Simulation summary

* Ta4MoVC6 in C2/m, (1 1 0) surface plane, 8.8-Å-thick slab: r²SCAN+rVV10 (remark: doubtful: it includes the strain energy of another functional's geometry) surface energy 2.73 J/m^2
* Be2SnSiP4 in I-4, (1 0 0) surface plane, 7.8-Å-thick slab: PBEsol surface energy 1.20 J/m^2
* BaCu2Se2 in P-3m1, (11-20) surface plane, 10.4-Å-thick slab: PET-MAD-S 1.6 (machine-learned potential) surface energy 0.36 J/m^2
* Rh3Co7 in Amm2, (1 1 0) surface plane, 7.8-Å-thick slab: PBEsol surface energy 2.72 J/m^2
* TiNb4Ge3 in I4/mcm, (1 0 1) surface plane, 11.2-Å-thick slab: r2SCAN surface energy 1.92 J/m^2
* Sc2VC2 in C2/c, (0 1 0) surface plane, 14.5-Å-thick slab: HSE06 (remark: doubtful: it includes the strain energy of another functional's geometry) surface energy 2.26 J/m^2
* V2CrB6 in P6/mmm, (10-10) surface, 4.4 Å film: PBEsol surface energy 3.51 J/m^2
* Pd2AgZn6 in P-62m, (10-10) surface, 12.8 Å film: PBEsol surface energy 1.30 J/m^2